{"formula": "gas-phase reaction Mo(MeCp)(CO)(NO) + B(OH)(OSiH3)2 → MoH(OB(OSiH3)2)(MeCp)(CO)(NO)", "case": "second reactant: a molecular model of boron's hydroxyl; surface modeled: silica", "xc": "r2SCAN-D4//ωB97X-D3(BJ)", "remark": "not checked against measurements", "reaction enthalpy at 298 K [kJ/mol]": -125.4}
{"formula": "gas-phase abstraction Ta((CH3)3CN)(N(CH3)2)3 + H → Ta((CH3)3CN)(CH3NCH2)(N(CH3)2)2 + H2", "xc": "PBE0-D3(BJ)//ωB97X-D3(BJ)", "remark": "the same calculation in ωB97M-V missed its lab check on transition metals' reaction enthalpies", "reaction enthalpy at 298 K [kJ/mol]": -54.7}
{"formula": "gas-phase reaction MoO2(Me-amd)2 + NH3 → MoO2(NH2)(Me-amd) + HMe-amd", "case": "Me-amd: N,N'-dimethylacetamidinato", "xc": "PBE0-D3(BJ)", "remark": "not checked against measurements", "reaction enthalpy at 298 K [kJ/mol]": 36.9, "reaction entropy at 298 K and 1 bar [J/(mol K)]": 43}
{"formula": "abstraction reaction HfF₄ + CH₃ → HfF₃ + CH₃F in the gas phase", "xc": "CCSD(T)//ωB97X-D3(BJ)", "remark": "the same calculation in ωB97M-V missed its lab check on transition metals' reaction enthalpies; strong spin-orbit coupling is left out", "reaction enthalpy at 298 K [kJ/mol]": 209.4}
{"formula": "gas-phase reaction NiBr2 + SiH4 → NiHBr + SiH3Br", "xc": "CCSD(T)//PBE0-D3(BJ)", "remark": "not checked against measurements; the program warned about an electronic state", "reaction enthalpy at 298 K [kJ/mol]": 64.1}
{"formula": "gas-phase reaction MoOCl4 + H2O → MoOCl3(OH) + HCl", "xc": "ωB97M(2)//PBE0-D3(BJ)", "remark": "not checked against measurements", "reaction enthalpy at 298 K [kJ/mol]": 5.1}
{"formula": "the gas-phase ligand exchange TiI4 + Zn(C2H5)2 → Ti(C2H5)I3 + Zn(C2H5)I", "xc": "ωB97M-V//ωB97X-D3(BJ)", "remark": "not checked against measurements", "reaction enthalpy at 298 K [kJ/mol]": -50.5, "Gibbs energy of reaction at 100 °C and 1 bar [kJ/mol]": -59.2, "Gibbs energy of reaction at 200 °C and 1 bar [kJ/mol]": -61.9, "Gibbs energy of reaction at 300 °C and 1 bar [kJ/mol]": -64.8, "Gibbs energy of reaction at 400 °C and 1 bar [kJ/mol]": -67.7}
{"formula": "gas-phase reaction InH2F → InH + HF", "xc": "CCSD(T)//PBE0-D3(BJ)", "remark": "not checked against measurements", "reaction enthalpy at 298 K [kJ/mol]": 62.9}
{"formula": "the gas-phase protolysis TiBr4 + HN(CH3)2 → Ti(N(CH3)2)Br3 + HBr", "xc": "PW6B95-D3(BJ)//ωB97X-D3(BJ)", "remark": "the same calculation in ωB97M-V missed its lab check on transition metals' reaction enthalpies", "reaction enthalpy at 298 K [kJ/mol]": 30.8}
{"formula": "the gas-phase reaction Si(OEt)4 → SiH(OEt)3 + MeCHO", "xc": "PBE0-D3(BJ)", "remark": "not checked against measurements", "reaction enthalpy at 298 K [kJ/mol]": 186.7, "reaction entropy at 298 K and 1 bar [J/(mol K)]": 203}
{"formula": "gas-phase reaction cyclo[C(CH2CH3)(SiH3)CHCHCHCH] → cyclo[CH(CH2CH3)CHCHCHCH] + SiH2", "xc": "optB88-vdW//PBE0-D3(BJ)", "remark": "not checked against measurements", "reaction enthalpy at 298 K [kJ/mol]": 242.8}
{"formula": "the gas-phase reaction RhCl(CO)2 + H2 → RhH(CO)2 + HCl", "xc": "r2SCAN-D4//PBE0-D3(BJ)", "remark": "not checked against measurements", "reaction enthalpy at 298 K [kJ/mol]": 90.3}
{"formula": "the gas-phase reaction cyclo[CH2CH2CH2CHCH] → cyclo[CH2CH2CHCHCH] + H", "xc": "CCSD(T)//PBE0-D3(BJ)", "remark": "not checked against measurements", "reaction enthalpy at 298 K [kJ/mol]": 352.0}
{"formula": "gas-phase conversion of NbF₅ to Nb(SiH₃)F₄ via silylation by Si₂H₆ with release of SiH₃F", "xc": "ωB97M-V//ωB97X-D3(BJ)", "remark": "not checked against measurements", "reaction enthalpy at 298 K [kJ/mol]": 27.0, "Gibbs energy of reaction at 100 °C and 1 bar [kJ/mol]": 19.4, "Gibbs energy of reaction at 200 °C and 1 bar [kJ/mol]": 17.8, "Gibbs energy of reaction at 300 °C and 1 bar [kJ/mol]": 16.3, "Gibbs energy of reaction at 400 °C and 1 bar [kJ/mol]": 14.9}
{"formula": "gas-phase oxidative addition Ru(C2H5)Cp(CO) + CH3OH → RuH(C2H5)(CH3O)Cp(CO)", "xc": "r2SCAN-D4//ωB97X-D3(BJ)", "remark": "the same calculation in ωB97M-V missed its lab check on transition metals' reaction enthalpies; a species has a lower, rearranged form", "reaction enthalpy at 298 K [kJ/mol]": 29.8}
{"formula": "the gas-phase reaction SeH(vinyl) → SeH2 + C2H2", "xc": "PBE0-D3(BJ)", "remark": "not checked against measurements", "reaction enthalpy at 298 K [kJ/mol]": 158.2, "reaction entropy at 298 K and 1 bar [J/(mol K)]": 133}
{"formula": "gas-phase silylation Pt(acac)2 + SiH4 → Pt(SiH3)(acac) + Hacac", "case": "Hacac: acetylacetone (enol), acac: acetylacetonate", "xc": "r2SCAN-D4//ωB97X-D3(BJ)", "remark": "not checked against measurements; a species has a lower, rearranged form", "reaction enthalpy at 298 K [kJ/mol]": 110.5}
{"formula": "gas-phase abstraction Ru(CH2CHCHCH2)(PhEt) + Cl → Ru(cyclo[C(CH2CH2)CHCHCHCHCH])(CH2CHCHCH2) + HCl", "case": "PhEt: ethylbenzene", "xc": "PBE0-D3(BJ)//ωB97X-D3(BJ)", "remark": "the same calculation in ωB97M-V missed its lab check on transition metals' reaction enthalpies", "reaction enthalpy at 298 K [kJ/mol]": -14.8}
{"formula": "gas-phase reaction TeH(OtBu) → TeH(OH) + Me2C=CH2", "xc": "r2SCAN-D4//PBE0-D3(BJ)", "remark": "not checked against measurements", "reaction enthalpy at 298 K [kJ/mol]": 69.6}
{"formula": "gas-phase reaction CH3CH(CH3)CH2CH(CH3)CH3 → CH3CH(CH3)CH2CHCH3 + CH3", "xc": "ωB97M(2)//PBE0-D3(BJ)", "remark": "not checked against measurements", "reaction enthalpy at 298 K [kJ/mol]": 372.1}
{"formula": "gas-phase oxidative addition Ir(C2H4)Cp + CH3CH2I → Ir(C2H4)(C2H5)CpI", "xc": "r2SCAN-D4//ωB97X-D3(BJ)", "remark": "the same calculation in ωB97M-V missed its lab check on transition metals' reaction enthalpies", "reaction enthalpy at 298 K [kJ/mol]": -203.1}
{"formula": "the gas-phase reaction AlMe2(OiPr) + NH3 → AlMe(NH2)(OiPr) + CH4", "xc": "r2SCAN-D4//PBE0-D3(BJ)", "remark": "not checked against measurements", "reaction enthalpy at 298 K [kJ/mol]": -94.4}
{"formula": "gas-phase reaction SiH3I → SiH3 + I", "xc": "RPBE//PBE0-D3(BJ)", "remark": "not checked against measurements", "reaction enthalpy at 298 K [kJ/mol]": 274.3}
{"formula": "gas-phase reaction HfCl4 + NH3 → HfCl3(NH2) + HCl", "xc": "PBE0-D3(BJ)", "remark": "not checked against measurements", "reaction enthalpy at 298 K [kJ/mol]": 76.3, "reaction entropy at 298 K and 1 bar [J/(mol K)]": 28}
{"formula": "gas-phase ligand exchange Cu(acac)2 + BH3 → CuH(acac) + BH2OC(CH3)(CHC(CH3)(O))", "case": "acac: acetylacetonate", "xc": "PBE0-D3(BJ)//ωB97X-D3(BJ)", "remark": "not checked against measurements", "reaction enthalpy at 298 K [kJ/mol]": -34.3}
{"formula": "homogeneous gas-phase protolytic reaction between MoF₆ and N₂H₄ producing Mo(NH₂NH)F₅ and HF", "xc": "PW6B95-D3(BJ)//ωB97X-D3(BJ)", "remark": "the same calculation in ωB97M-V missed its lab check on transition metals' reaction enthalpies", "reaction enthalpy at 298 K [kJ/mol]": -40.7}
{"formula": "gas-phase formation of RhH(CH₂CHCH₂)₂ and Si(CH₂CHCH₂)(CH₃)₃ from Rh(CH₂CHCH₂)₃ and SiH(CH₃)₃ via ligand exchange", "xc": "r2SCAN-D4//ωB97X-D3(BJ)", "remark": "not checked against measurements", "reaction enthalpy at 298 K [kJ/mol]": 19.4}
{"formula": "gas-phase reaction Sc(N(CH3)2)3 → Sc(N(CH3)2)2(CH3N) + CH3", "xc": "PBE0-D3(BJ)", "remark": "not checked against measurements", "reaction enthalpy at 298 K [kJ/mol]": 328.1, "reaction entropy at 298 K and 1 bar [J/(mol K)]": 188}
{"formula": "gas-phase reaction ScCp2Cl → ScCp2 + Cl", "xc": "ωB97M-V//PBE0-D3(BJ)", "remark": "not checked against measurements", "reaction enthalpy at 298 K [kJ/mol]": 484.5}
{"formula": "the gas-phase reaction Ga(OiPr) → GaH + Me2CO", "xc": "ωB97M-V//PBE0-D3(BJ)", "remark": "not checked against measurements", "reaction enthalpy at 298 K [kJ/mol]": 175.8, "Gibbs energy of reaction at 298 K and 1 bar [kJ/mol]": 133, "Gibbs energy of reaction at 500 K and 1 bar [kJ/mol]": 103, "Gibbs energy of reaction at 700 K and 1 bar [kJ/mol]": 73}
{"formula": "gas-phase reaction LaBr3 + NH3 → LaBr2(NH2) + HBr", "xc": "ωB97M(2)//PBE0-D3(BJ)", "remark": "not checked against measurements", "reaction enthalpy at 298 K [kJ/mol]": 122.9}
{"formula": "gas-phase reaction BiH2(OiPr) → BiH2(OH) + propene", "xc": "r2SCAN-D4//PBE0-D3(BJ)", "remark": "not checked against measurements", "reaction enthalpy at 298 K [kJ/mol]": 67.9}